Relaxed structures from a DFT study of these cases:
- an O vacancy with added 2 H near the interface of orthorhombic Hf0.5Zr0.5O2(100) on amorphous Al2O3
- an O vacancy near the interface of orthorhombic Hf0.5Zr0.5O2(100) on amorphous Al2O3

They can include metastable forms and reference structures, such as a clean host or a free molecule. Learned potentials proposed many of the starting structures, and made any amorphous part.

A periodic cell (Al54H2Hf25O180Zr25, charge +4), relaxed in HSE06:
286
Lattice="11.3069 0 0 0.0483 11.343 0 0 0 24.4208" pbc="T T T"
O 6.198 1.578 0.112
O 7.106 3.966 0.09
O 3.633 8.158 0.085
O 7.504 8.666 0.077
O 4.5 10.733 0.072
O 1.397 3.38 0.209
O 4.689 4.48 0.225
O 8.652 6.092 0.244
O 10.059 10.096 0.362
O 8.915 2.155 0.458
O 1.81 10.982 0.519
O 11.147 6.489 0.563
Zr 6.401 11.096 0.948
Zr 4.146 6.368 1.039
Zr 1.902 1.618 1.152
Zr 8.845 4.233 1.191
Zr 11.087 8.373 1.229
Hf 1.069 5.056 1.442
Hf 3.24 9.712 1.442
Hf 9.853 0.613 1.537
Hf 5.521 3.032 1.454
Hf 7.539 7.221 1.493
O 3.773 1.806 1.821
O 8.152 10.936 1.966
O 10.633 4.053 2.109
O 1.528 8.606 2.075
O 5.909 6.201 2.224
O 9.437 7.923 2.421
O 0.392 1.137 2.499
O 2.791 5.644 2.535
O 5.065 10.216 2.467
O 7.282 3.409 2.574
O 6.047 1.203 2.701
O 3.842 8.002 2.727
O 1.612 3.391 2.801
O 8.335 5.67 2.818
O 10.567 10.259 2.828
O 0.377 6.392 3.136
O 7.087 8.55 3.11
O 2.634 10.949 3.106
O 9.375 1.775 3.194
O 4.863 3.95 3.211
Zr 4.327 0.638 3.698
Zr 8.786 9.659 3.678
Zr 11.125 2.893 3.769
Zr 6.559 5.134 3.844
Zr 2.099 7.422 3.769
Hf 7.536 1.845 4.053
Hf 3.054 4.09 4.1
Hf 9.862 6.376 4.055
Hf 5.308 8.653 4.069
Hf 0.792 10.893 4.069
O 3.175 2.025 4.643
O 7.711 11.115 4.63
O 9.993 4.349 4.672
O 5.429 6.62 4.707
O 0.945 8.862 4.657
O 0.142 1.277 5.123
O 2.398 5.831 5.136
O 9.199 8.107 5.091
O 4.676 10.393 5.127
O 6.919 3.542 5.178
O 5.788 1.304 5.36
O 1.288 3.553 5.402
O 8.068 5.843 5.389
O 3.541 8.124 5.388
O 10.352 10.374 5.394
O 8.835 2.046 5.801
O 4.329 4.314 5.839
O 11.101 6.588 5.821
O 6.597 8.864 5.817
O 2.076 11.088 5.834
Zr 10.993 8.636 6.349
Zr 6.498 10.902 6.345
Zr 1.929 1.787 6.364
Zr 8.731 4.094 6.361
Zr 4.209 6.366 6.382
Hf 9.967 0.624 6.665
Hf 5.476 2.885 6.698
Hf 0.938 5.158 6.684
Hf 7.739 7.432 6.69
Hf 3.242 9.698 6.718
O 3.759 1.751 7.317
O 10.553 4.024 7.291
O 6.051 6.303 7.267
O 1.515 8.589 7.315
O 8.309 10.821 7.286
O 0.431 1.118 7.726
O 7.236 3.435 7.738
O 2.7 5.669 7.72
O 9.498 7.969 7.771
O 5.036 10.21 7.827
O 6.129 1.166 8.008
O 1.571 3.388 8.022
O 8.425 5.696 7.993
O 3.876 7.96 8.031
O 10.647 10.195 7.98
O 9.388 1.804 8.428
O 4.891 4.024 8.477
O 0.351 6.302 8.473
O 7.149 8.543 8.509
O 2.685 10.827 8.501
Zr 4.373 0.608 8.988
Zr 11.043 2.917 8.991
Zr 6.626 5.177 8.963
Zr 2.073 7.388 8.97
Zr 8.869 9.705 8.985
Hf 0.794 10.865 9.229
Hf 7.583 1.93 9.325
Hf 3.057 4.003 9.261
Hf 9.838 6.41 9.337
Hf 5.337 8.625 9.378
O 3.214 1.998 9.923
O 5.408 6.58 9.862
O 0.941 8.828 9.945
O 7.786 11.214 9.898
O 9.989 4.406 9.956
O 0.139 1.244 10.277
O 7.056 3.651 10.302
O 2.436 5.708 10.254
O 9.253 8.139 10.461
O 8.021 5.957 10.593
O 4.702 10.378 10.597
O 10.339 10.435 10.595
O 5.797 1.383 10.693
O 1.289 3.53 10.694
O 3.499 8.075 10.697
O 8.886 2.094 11.081
O 6.677 8.916 11.133
O 1.979 10.976 11.118
O 4.375 4.183 11.223
O 11.146 6.656 11.218
Zr 1.866 1.642 11.447
Zr 4.17 6.19 11.479
Zr 6.669 10.905 11.538
Zr 8.617 4.193 11.621
Zr 11.008 8.73 11.568
Hf 0.933 5.137 11.892
Hf 10.045 0.751 11.984
Hf 7.776 7.424 12.027
Hf 3.184 9.627 11.958
Hf 5.265 2.68 12.213
O 5.683 6.869 12.535
O 10.502 4.207 12.563
O 8.485 10.827 12.645
O 3.388 1.941 12.736
O 2.515 6.25 12.741
O 1.454 8.624 12.838
O 0.426 1.654 12.865
O 7.071 3.226 12.922
O 8.189 5.704 13.12
O 5.876 0.467 13.188
O 9.524 8.165 13.163
O 10.921 10.382 13.228
O 1.449 3.969 13.74
O 4.336 8.884 13.7
O 2.669 10.747 13.737
O 9.49 1.995 13.752
Al 11.015 3.016 13.807
O 7.104 8.276 13.944
Al 9.315 9.892 13.972
Al 1.891 7.148 14.149
Al 2.851 2.862 14.151
O 4.392 3.687 14.194
Al 5.519 7.569 14.214
Al 1.117 9.983 14.206
Al 7.984 2.659 14.286
O 0.27 6.358 14.484
Al 10.116 7.359 14.73
H 7.426 8.842 14.665
Al 6.505 0.13 14.791
Al 7.664 5.598 14.819
O 5.899 5.856 14.834
Al 3.891 10.2 14.857
O 7.951 10.349 15.196
O 7.126 1.625 15.348
Al 4.406 5.035 15.295
O 2.754 5.848 15.272
O 1.641 8.479 15.291
O 8.227 4.015 15.378
Al 1.033 4.894 15.409
O 10.251 9.034 15.387
O 2.172 2.236 15.55
O 10.941 3.736 15.464
O 8.838 6.639 15.646
O 0.794 10.987 15.678
O 5.099 11.19 15.697
O 5.261 7.924 16.001
H 4.59 8.581 16.268
Al 1.557 0.998 16.525
O 3.377 9.763 16.474
Al 9.558 3.764 16.569
Al 11.107 9.932 16.678
Al 2.231 8.579 16.989
Al 8.242 10.131 16.99
Al 7.396 1.874 17.064
O 4.371 4.865 17.056
O 1.187 5.158 17.216
O 9.133 2.183 17.26
O 6.903 6.151 17.447
O 7.86 8.492 17.451
O 9.825 10.769 17.463
Al 4.399 10.98 17.474
O 7.307 0.186 17.641
Al 8.692 6.746 17.569
Al 6.173 7.872 17.61
O 2.765 0.546 17.738
O 6.47 3.114 17.678
O 9.598 5.058 17.698
Al 2.875 5.607 17.698
O 0.415 1.319 17.824
Al 5.954 4.702 17.908
O 3.02 7.338 17.893
O 0.836 9.189 17.885
O 5.372 9.502 17.967
O 10.341 7.303 18.055
Al 10.05 1.054 18.357
Al 11.218 5.729 18.421
O 5.091 0.458 18.899
Al 1.651 1.015 19.161
Al 11.311 8.271 19.267
Al 6.859 0.144 19.366
O 1.005 6.827 19.431
O 5.653 7.523 19.383
O 3.1 5.368 19.475
O 5.873 4.827 19.663
Al 5.091 9.158 19.663
O 8.873 0.196 19.846
O 10.219 2.133 19.811
O 1.714 2.788 19.769
O 8.243 6.58 19.776
O 10.825 4.745 19.918
Al 2.698 7.191 19.895
O 3.348 8.991 19.975
O 0.554 11.111 20.001
O 9.873 8.847 20.2
O 6.863 1.614 20.343
O 8.119 3.696 20.343
Al 3.058 3.845 20.341
Al 6.514 6.313 20.277
O 2.816 0.414 20.392
Al 4.452 1.051 20.422
O 4.454 2.804 20.41
Al 0.125 3.186 20.44
Al 9.133 5.076 20.376
O 6.417 10.12 20.354
Al 8.629 1.976 20.643
Al 6.27 3.326 20.576
Al 2.095 10.157 20.739
Al 10.259 10.565 20.652
O 0.934 8.795 20.924
Al 8.969 7.665 21.258
O 3.021 7.109 21.803
O 9.256 5.968 21.864
O 4.975 0.304 21.964
O 2.498 4.265 21.998
O 6.38 6.23 22.017
O 7.738 8.684 22.008
Al 6.296 10.331 22.108
O 0.22 2.751 22.15
O 6.274 3.482 22.346
O 8.763 2.055 22.404
Al 0.284 8.114 22.422
O 5.282 8.861 22.435
O 2.775 10.082 22.416
O 10.31 10.576 22.389
O 0.461 6.357 22.493
Al 2.106 5.865 22.697
Al 3.589 8.534 22.778
O 9.884 8.036 22.932
Al 1.777 2.957 22.966
Al 3.63 0.124 23.118
Al 6.571 7.759 23.059
O 2.712 1.572 23.402
Al 10.196 2.467 23.434
Al 6.056 4.961 23.414
Al 8.824 9.581 23.408
O 7.419 10.863 23.381
Al 7.361 2.466 23.478
Al 10.11 5.995 23.46
O 0.816 8.957 23.835
Al 0.239 10.692 23.808
O 10.078 4.202 23.871
O 11.133 1.1 24.258
O 5.928 6.657 24.295
O 2.41 5.818 24.411

A periodic cell (Al54H2Hf25O180Zr25, charge +3, net moment 1 μB), relaxed in HSE06:
286
Lattice="11.3069 0 0 0.0483 11.343 0 0 0 24.4208" pbc="T T T"
O 6.219 1.565 0.107
O 7.101 3.947 0.095
O 3.612 8.158 0.107
O 7.496 8.691 0.111
O 4.484 10.745 0.089
O 1.382 3.383 0.178
O 4.693 4.474 0.228
O 8.616 6.105 0.152
O 8.937 2.173 0.442
O 10.066 10.073 0.368
O 11.124 6.453 0.505
O 1.808 10.984 0.505
Zr 6.412 11.071 0.928
Zr 4.138 6.363 1.043
Zr 1.904 1.626 1.133
Zr 8.863 4.255 1.132
Zr 11.088 8.315 1.208
Hf 1.064 5.056 1.408
Hf 3.234 9.713 1.448
Hf 9.855 0.611 1.53
Hf 5.537 3.016 1.453
Hf 7.536 7.206 1.488
O 3.773 1.806 1.808
O 8.153 10.945 1.956
O 10.633 4.034 2.074
O 1.52 8.595 2.062
O 5.909 6.191 2.244
O 9.44 7.913 2.405
O 0.398 1.133 2.483
O 2.784 5.632 2.516
O 5.071 10.2 2.457
O 7.298 3.402 2.578
O 6.047 1.201 2.705
O 3.839 7.986 2.718
O 1.612 3.387 2.779
O 8.353 5.66 2.778
O 10.552 10.275 2.835
O 0.368 6.393 3.091
O 7.092 8.543 3.087
O 2.632 10.943 3.098
O 9.38 1.763 3.194
O 4.873 3.94 3.209
Zr 4.331 0.625 3.692
Zr 8.786 9.651 3.668
Zr 11.129 2.883 3.756
Zr 6.579 5.111 3.835
Zr 2.096 7.412 3.757
Hf 9.868 6.359 4.045
Hf 5.314 8.637 4.049
Hf 7.542 1.835 4.058
Hf 3.061 4.071 4.088
Hf 0.787 10.892 4.061
O 3.174 2.013 4.621
O 0.945 8.857 4.638
O 7.721 11.108 4.616
O 10.004 4.333 4.672
O 5.452 6.604 4.712
O 0.139 1.273 5.115
O 2.406 5.812 5.115
O 9.207 8.091 5.07
O 4.68 10.376 5.088
O 6.925 3.529 5.201
O 5.802 1.285 5.374
O 1.293 3.539 5.388
O 8.084 5.818 5.367
O 3.541 8.108 5.351
O 10.357 10.366 5.402
O 8.839 2.034 5.817
O 4.334 4.283 5.839
O 11.119 6.572 5.792
O 6.618 8.851 5.778
O 2.076 11.088 5.809
Zr 10.995 8.625 6.339
Zr 6.507 10.88 6.341
Zr 1.942 1.777 6.36
Zr 8.731 4.074 6.38
Zr 4.217 6.345 6.362
Hf 9.973 0.612 6.678
Hf 5.491 2.862 6.727
Hf 0.941 5.134 6.68
Hf 7.746 7.412 6.669
Hf 3.243 9.688 6.674
O 3.771 1.718 7.285
O 10.554 3.996 7.319
O 6.062 6.277 7.273
O 1.511 8.588 7.284
O 8.313 10.829 7.286
O 0.435 1.115 7.728
O 2.706 5.651 7.697
O 9.513 7.949 7.742
O 5.025 10.194 7.734
O 7.266 3.398 7.8
O 1.595 3.37 8.01
O 8.426 5.668 7.981
O 3.873 7.936 7.952
O 10.658 10.192 7.989
O 6.126 1.15 8.062
O 0.358 6.295 8.439
O 7.172 8.537 8.424
O 9.392 1.757 8.484
O 4.907 3.997 8.475
O 2.671 10.815 8.468
Zr 2.078 7.404 8.935
Zr 4.359 0.562 8.986
Zr 11.091 2.854 9.001
Zr 6.613 5.148 8.989
Zr 8.875 9.7 8.991
Hf 3.072 4.037 9.267
Hf 9.847 6.405 9.307
Hf 5.365 8.564 9.282
Hf 0.807 10.834 9.257
Hf 7.594 1.845 9.406
O 5.378 6.543 9.829
O 3.285 2.012 9.926
O 0.943 8.844 9.945
O 7.72 11.134 9.926
O 10.134 4.388 10.05
O 2.416 5.749 10.21
O 0.203 1.196 10.315
O 6.952 3.567 10.427
O 9.239 8.122 10.406
O 4.739 10.303 10.399
O 8.088 5.821 10.549
O 1.338 3.483 10.637
O 3.497 8.06 10.577
O 10.289 10.443 10.599
O 5.81 1.282 10.819
O 6.692 8.815 11.004
O 8.94 2.051 11.143
O 11.1 6.689 11.127
O 4.33 4.292 11.189
O 2.135 10.983 11.164
Zr 1.914 1.63 11.456
Zr 4.099 6.318 11.568
Zr 11.008 8.774 11.61
Zr 6.602 10.738 11.586
Zr 8.697 4.113 11.666
Hf 0.81 5.138 11.69
Hf 7.825 7.341 11.939
Hf 3.351 9.559 11.922
Hf 5.371 2.856 12.036
Hf 10.09 0.656 12.153
O 5.917 6.631 12.376
O 3.509 1.973 12.701
O 10.607 4.198 12.69
O 2.317 5.905 12.722
O 8.428 10.756 12.733
O 1.487 8.536 12.844
O 0.475 1.706 12.911
O 7.126 3.182 12.968
O 11.159 10.378 13.045
O 8.307 5.636 13.125
O 9.572 8.063 13.116
O 3.913 7.801 13.277
H 4.814 0.382 13.381
O 5.783 0.419 13.382
O 7.183 8.409 13.68
O 9.52 1.999 13.886
O 3.031 10.458 13.877
Al 11.048 3.028 13.996
Al 5.614 7.57 13.951
Al 8.62 9.484 14.043
Al 2.196 7.149 14.051
Al 1.256 9.896 14.095
Al 2.991 2.793 14.198
O 4.465 3.705 14.236
O 1.492 3.7 14.303
Al 7.971 2.626 14.384
H 2.821 0.609 14.59
O 0.392 6.517 14.636
Al 10.129 7.316 14.729
Al 7.699 5.602 14.786
O 5.947 5.992 14.847
Al 6.356 0.126 15.057
O 2.608 1.369 15.19
Al 4.468 5.096 15.271
O 2.833 5.855 15.309
O 2.143 8.514 15.288
O 10.041 9.011 15.334
Al 3.867 9.684 15.315
O 7.762 10.406 15.33
O 8.097 4.022 15.449
O 7.023 1.655 15.454
Al 1.004 5.021 15.483
O 5.146 8.422 15.502
O 10.786 3.963 15.626
O 0.781 10.841 15.563
O 8.854 6.587 15.708
O 4.945 11.112 15.871
Al 10.959 9.926 16.533
Al 1.795 0.549 16.598
Al 9.377 3.927 16.715
O 2.976 10.156 16.839
O 4.41 4.818 17.015
Al 8.192 10.215 17.033
Al 6.048 8.089 17.059
Al 2.188 8.605 17.105
Al 7.377 1.93 17.166
O 9.125 2.239 17.29
O 1.247 5.237 17.273
O 7.794 8.558 17.376
O 9.79 10.837 17.417
O 6.593 6.408 17.45
Al 2.972 5.662 17.611
Al 4.362 11.085 17.618
O 7.243 0.235 17.731
O 0.526 1.181 17.698
Al 8.505 6.832 17.738
O 0.623 9.084 17.749
O 6.46 3.172 17.793
O 3.179 7.387 17.807
O 2.956 0.966 17.878
Al 5.944 4.788 17.936
O 5.267 9.408 17.924
O 8.947 5.04 17.999
Al 10.145 1.09 18.275
O 10.302 7.099 18.289
Al 0.236 5.852 18.618
O 5.09 0.265 19.105
Al 1.686 1.154 19.178
Al 11.302 8.313 19.314
O 3.141 5.374 19.395
O 1.24 7.035 19.45
Al 6.93 0.108 19.488
Al 5.018 9.231 19.647
O 10.262 2.139 19.748
O 1.692 2.889 19.738
O 5.881 4.886 19.691
O 7.973 6.786 19.718
O 10.861 4.75 19.788
Al 3.079 7.262 19.85
O 8.866 0.204 19.896
O 5.012 7.486 19.888
O 3.225 9.21 19.856
O 0.546 11.191 19.948
Al 9.051 5.139 19.975
O 9.796 8.903 20.129
O 8.145 3.697 20.323
Al 3.086 3.883 20.298
O 6.869 1.623 20.366
O 4.474 2.827 20.39
Al 0.109 3.23 20.434
Al 6.302 6.425 20.354
O 6.477 10 20.355
O 2.756 0.551 20.509
Al 4.435 1.081 20.504
Al 8.656 1.993 20.618
Al 6.312 3.357 20.553
Al 10.285 10.575 20.658
Al 2.043 10.25 20.752
O 0.788 8.953 20.955
Al 8.893 7.695 21.159
O 9.315 5.997 21.572
O 3.018 7.185 21.808
O 5 0.269 21.982
O 2.52 4.298 21.964
O 0.238 2.765 22.129
O 6.401 6.228 22.089
O 7.727 8.69 22.053
Al 6.326 10.277 22.113
O 6.287 3.485 22.336
O 8.781 2.043 22.383
O 0.461 6.362 22.431
Al 0.261 8.118 22.409
O 2.766 10.099 22.417
O 10.293 10.571 22.402
O 5.285 8.879 22.536
Al 2.115 5.907 22.657
Al 3.583 8.562 22.812
Al 1.805 2.981 22.939
O 9.859 7.992 22.897
Al 3.633 0.127 23.125
Al 6.571 7.762 23.113
Al 10.057 6.001 23.296
O 2.741 1.598 23.399
Al 10.205 2.469 23.409
Al 6.063 4.954 23.427
Al 8.833 9.574 23.41
O 7.434 10.866 23.381
Al 7.371 2.455 23.456
O 10.036 4.221 23.78
O 0.806 8.938 23.828
Al 0.236 10.678 23.815
O 11.134 1.095 24.239
O 5.923 6.668 24.345
O 2.41 5.822 24.378

A periodic cell (Al54H2Hf25O180Zr25, charge +3, net moment 1 μB), relaxed in HSE06:
286
Lattice="11.3069 0 0 0.0483 11.343 0 0 0 24.4208" pbc="T T T"
O 6.195 1.586 0.107
O 7.108 3.97 0.088
O 3.631 8.16 0.079
O 7.516 8.66 0.075
O 4.498 10.738 0.064
O 1.401 3.38 0.206
O 4.691 4.485 0.218
O 8.658 6.089 0.252
O 10.06 10.096 0.364
O 8.908 2.157 0.455
O 1.807 10.986 0.511
O 11.153 6.491 0.563
Zr 4.145 6.374 1.04
Zr 6.394 11.108 0.954
Zr 1.899 1.618 1.152
Zr 8.842 4.233 1.199
Zr 11.084 8.374 1.233
Hf 1.071 5.058 1.444
Hf 3.237 9.718 1.436
Hf 9.848 0.617 1.539
Hf 5.519 3.039 1.453
Hf 7.539 7.221 1.497
O 3.771 1.815 1.807
O 8.147 10.941 1.959
O 10.632 4.061 2.108
O 1.524 8.616 2.073
O 5.905 6.202 2.224
O 9.435 7.926 2.421
O 0.387 1.144 2.496
O 2.788 5.651 2.533
O 5.061 10.223 2.454
O 7.278 3.415 2.574
O 6.042 1.211 2.697
O 3.838 8.009 2.718
O 1.606 3.401 2.8
O 8.33 5.674 2.822
O 10.555 10.27 2.832
O 0.373 6.402 3.133
O 7.082 8.559 3.098
O 2.626 10.964 3.089
O 9.368 1.787 3.188
O 4.857 3.956 3.207
Zr 4.318 0.649 3.698
Zr 8.779 9.665 3.685
Zr 11.12 2.902 3.775
Zr 2.094 7.433 3.772
Zr 6.552 5.142 3.852
Hf 7.531 1.854 4.058
Hf 3.05 4.099 4.104
Hf 9.859 6.382 4.062
Hf 5.304 8.662 4.064
Hf 0.786 10.904 4.072
O 3.162 2.037 4.626
O 7.709 11.127 4.621
O 9.986 4.355 4.671
O 5.423 6.63 4.702
O 0.939 8.872 4.653
O 0.129 1.288 5.118
O 2.388 5.841 5.135
O 9.192 8.116 5.089
O 4.667 10.401 5.1
O 6.912 3.551 5.178
O 5.782 1.314 5.353
O 1.282 3.564 5.404
O 8.063 5.851 5.39
O 3.536 8.132 5.376
O 10.348 10.383 5.401
O 8.826 2.056 5.801
O 4.328 4.329 5.83
O 11.093 6.597 5.821
O 6.598 8.875 5.798
O 2.069 11.106 5.811
Zr 6.487 10.913 6.346
Zr 1.917 1.798 6.37
Zr 8.72 4.104 6.373
Zr 4.2 6.378 6.386
Zr 10.982 8.647 6.362
Hf 9.954 0.633 6.677
Hf 5.469 2.896 6.703
Hf 0.93 5.168 6.697
Hf 7.732 7.446 6.695
Hf 3.225 9.71 6.706
O 3.749 1.769 7.28
O 10.541 4.033 7.29
O 6.043 6.315 7.263
O 1.502 8.598 7.306
O 8.295 10.84 7.287
O 0.417 1.137 7.721
O 7.23 3.442 7.744
O 2.694 5.682 7.719
O 9.491 7.983 7.771
O 5.014 10.225 7.769
O 6.117 1.177 8.001
O 1.554 3.411 8.028
O 8.414 5.71 7.995
O 3.858 7.972 8.017
O 10.629 10.216 7.993
O 9.37 1.808 8.44
O 4.879 4.032 8.47
O 0.341 6.319 8.472
O 7.143 8.565 8.481
O 2.656 10.846 8.461
Zr 4.354 0.619 8.972
Zr 11.031 2.932 9.004
Zr 6.617 5.18 8.972
Zr 2.068 7.406 8.981
Zr 8.843 9.728 9.01
Hf 0.786 10.881 9.24
Hf 7.565 1.919 9.349
Hf 3.049 4.024 9.276
Hf 9.828 6.43 9.344
Hf 5.33 8.633 9.358
O 5.398 6.581 9.846
O 3.17 2.01 9.878
O 0.928 8.845 9.941
O 7.724 11.201 9.918
O 9.969 4.419 9.95
O 0.124 1.261 10.276
O 7.035 3.651 10.317
O 2.418 5.736 10.251
O 4.686 10.392 10.445
O 9.239 8.156 10.456
O 8.003 5.972 10.594
O 10.331 10.448 10.607
O 5.744 1.394 10.679
O 1.272 3.562 10.705
O 3.519 8.089 10.696
O 8.87 2.103 11.092
O 6.642 8.901 11.099
O 2.009 11.014 11.098
O 4.35 4.191 11.217
O 11.126 6.668 11.217
Zr 1.855 1.675 11.441
Zr 4.164 6.204 11.481
Zr 8.614 4.217 11.629
Zr 11.01 8.738 11.581
Zr 6.547 10.91 11.575
Hf 0.93 5.171 11.928
Hf 3.236 9.678 11.942
Hf 10.011 0.743 11.996
Hf 7.741 7.45 12.026
Hf 5.299 2.692 12.232
O 5.702 6.82 12.544
O 10.495 4.207 12.575
O 8.446 10.81 12.634
O 3.393 1.935 12.711
O 2.526 6.221 12.738
O 1.426 8.638 12.845
O 0.412 1.643 12.864
O 7.092 3.314 12.944
O 8.217 5.738 13.118
O 6.01 0.731 13.178
O 9.487 8.178 13.168
O 10.898 10.39 13.237
O 1.467 3.953 13.733
O 9.482 1.982 13.772
Al 11.016 3.011 13.808
O 2.704 10.665 13.771
O 3.912 8.356 13.946
O 6.956 8.36 13.911
Al 9.285 9.892 13.968
Al 2.86 2.839 14.137
Al 2.107 7.274 14.133
O 4.413 3.648 14.196
Al 1.104 9.971 14.201
Al 7.968 2.646 14.29
Al 5.474 7.454 14.255
O 0.343 6.389 14.428
H 7.311 8.898 14.636
Al 10.169 7.363 14.703
Al 6.497 0.16 14.771
Al 7.71 5.572 14.806
O 5.939 5.791 14.859
Al 3.885 9.988 14.858
O 7.946 10.375 15.188
Al 4.435 4.978 15.312
O 2.812 5.833 15.298
O 7.101 1.645 15.391
O 8.255 4 15.384
Al 1.06 4.951 15.363
O 1.545 8.485 15.353
O 10.215 9.036 15.393
O 2.208 2.206 15.542
O 10.973 3.757 15.452
O 8.876 6.636 15.621
O 5.105 11.053 15.622
O 0.788 10.989 15.67
O 5.325 7.875 16.056
H 4.599 8.463 16.334
Al 1.58 0.976 16.511
O 3.386 9.699 16.514
Al 9.598 3.758 16.557
Al 11.121 9.907 16.664
Al 2.203 8.558 17.016
Al 8.27 10.133 16.967
Al 7.429 1.876 17.089
O 4.41 4.833 17.074
O 1.199 5.172 17.197
O 9.169 2.178 17.255
O 7.906 8.492 17.449
O 6.952 6.143 17.473
Al 8.733 6.741 17.527
O 9.851 10.766 17.461
Al 4.414 10.937 17.451
O 7.337 0.182 17.645
Al 6.232 7.87 17.637
O 2.786 0.518 17.725
O 6.52 3.11 17.74
O 9.626 5.053 17.686
Al 2.896 5.592 17.664
O 0.446 1.318 17.819
Al 5.993 4.702 17.925
O 3.02 7.32 17.905
O 0.832 9.2 17.919
O 5.413 9.493 17.979
O 10.362 7.296 18.057
Al 10.082 1.044 18.345
Al 11.239 5.722 18.415
O 5.108 0.449 18.874
Al 1.674 1.002 19.149
Al 11.315 8.264 19.279
Al 6.874 0.129 19.36
O 1.01 6.821 19.448
O 5.675 7.518 19.398
O 3.105 5.349 19.457
O 5.884 4.83 19.68
Al 5.101 9.151 19.667
O 10.229 2.118 19.806
O 1.727 2.772 19.771
O 8.258 6.575 19.806
O 8.88 0.183 19.857
O 10.837 4.733 19.913
Al 2.714 7.168 19.876
O 3.357 8.978 19.973
O 0.566 11.116 20.009
O 9.878 8.839 20.209
O 6.869 1.601 20.343
O 8.136 3.685 20.344
Al 3.07 3.835 20.333
Al 6.534 6.31 20.293
O 2.839 0.398 20.377
Al 4.474 1.041 20.401
O 4.467 2.795 20.399
Al 0.135 3.171 20.432
Al 9.148 5.068 20.384
O 6.419 10.12 20.362
Al 8.639 1.96 20.64
Al 6.284 3.318 20.569
Al 2.104 10.15 20.733
Al 10.27 10.558 20.653
O 0.934 8.799 20.933
Al 8.977 7.653 21.267
O 3.036 7.1 21.796
O 9.273 5.954 21.876
O 4.98 0.307 21.959
O 2.506 4.262 21.991
O 6.39 6.23 22.031
O 7.746 8.679 22.01
O 0.222 2.752 22.148
Al 6.298 10.336 22.113
O 6.282 3.482 22.341
O 8.768 2.052 22.402
Al 0.29 8.113 22.428
O 5.29 8.861 22.438
O 2.783 10.078 22.41
O 10.312 10.574 22.392
O 0.471 6.356 22.497
Al 2.116 5.862 22.692
Al 3.595 8.53 22.77
O 9.89 8.031 22.938
Al 1.78 2.959 22.962
Al 3.632 0.126 23.107
Al 6.58 7.761 23.065
O 2.71 1.571 23.391
Al 10.197 2.469 23.433
Al 6.059 4.962 23.413
Al 8.826 9.579 23.409
O 7.421 10.862 23.385
Al 7.366 2.468 23.479
Al 10.118 5.991 23.47
O 0.818 8.959 23.839
Al 0.237 10.693 23.81
O 10.084 4.2 23.879
O 11.128 1.103 24.258
O 5.929 6.663 24.301
O 2.414 5.816 24.408
